Computed values

Calculations on substitutional In on an Hf site near the amorphous HfO2/amorphous In3GaZn2O8 interface (1.2 Å into the amorphous HfO2 from interface 2, at a site bonded to 6 O) with r²SCAN (remark: one site in one model; a metastable level in HSE06; the same calculation in HSE06 missed its lab check) yield a transition level above valence band of amorphous In3GaZn2O8 (0/-1) of 0.22 eV.
With HISS, we obtain for oxygen vacancy near the a-Al2O3/a-In3GaZn2O8 interface (5.2 Å into the amorphous Al2O3 from interface 1) (remark: one site in one model; one charge is only metastable; the defect moves or rebonds away from this site; a lower state of another sort isn't counted; a lower structure may be missing; the same calculation in HSE06 missed its lab check) a transition level above valence band of amorphous In3GaZn2O8 (+2/+1) of 4.93 eV and a transition level above valence band of amorphous In3GaZn2O8 (+2/0) of 4.38 eV.